Simulation summary

[GGA-PBEsol] NbMnC in Pnc2, +1.2% uniaxial strain along [001]: first-shell C bond distance (max.) = 2.126 Å, avg. transverse strain ε_T = -0.271 %
[GGA-PBEsol] monoclinic Si2CGe in No. 6, under biaxial strain of -1.5% in the (001) plane: first-shell C bond distance (max.) = 1.978 Å, strain perpendicular to the (001) plane = 0.830 %
[r2SCAN meta-GGA] monoclinic Hf5NbC6 in No. 12, under biaxial strain of -2% in the (001) plane: first-shell C bond distance (max.) = 2.308 Å, strain perpendicular to the (001) plane = 0.986 %
[GGA-PBE] orthorhombic LiC in No. 71, under biaxial strain of -1% in the (001) plane: first-shell C bond distance (max.) = 1.257 Å, strain perpendicular to the (001) plane = 0.337 %
[r2SCAN meta-GGA] Ta2W2CN3 in Imm2, +1.2% uniaxial strain along [100]: first-shell C bond distance (max.) = 2.228 Å, avg. transverse strain ε_T = -0.233 %
[DFT-LDA] monoclinic Si2CO6 in No. 5, pressure: 2 GPa: first-shell C bond distance (max.) = 1.380 Å, (V − V_0)/V_0 = -2.267 %
[GGA-PBE] orthorhombic silicon carbide in No. 44, under biaxial strain of -1.5% in the (001) plane: first-shell C bond distance (max.) = 1.620 Å, strain perpendicular to the (001) plane = 0.805 %
[GGA-PBEsol] orthorhombic Ti2Hf3Nb2C7 in No. 44, under biaxial strain of +0.75% in the (001) plane: first-shell C bond distance (max.) = 2.297 Å, strain perpendicular to the (001) plane = -0.390 %